First-principles data

CdZn4S4Te in R3m was studied in PET-MAD-S 1.6 (machine-learned potential), where its lowest optical phonon at the zone centre (negative if imaginary) equals 34.25 cm⁻¹.
Within PBEsol, GdCuOSe in P4/nmm (+0.75% uniaxial strain along [100]) is found to have a lowest optical phonon at the zone centre (negative if imaginary) of 58.70 cm⁻¹.
CaTaO3 in P4/mbm, #127 was studied in N12, where its bulk modulus equals 182 GPa.
Ti2PtAl3 in R-3m was studied in EAM (force field) (remark: doubtful: it relaxed to a cell whose proportions differ from the given one's by over 8%), where its lowest optical phonon at the zone centre (negative if imaginary) equals -63.12 cm⁻¹.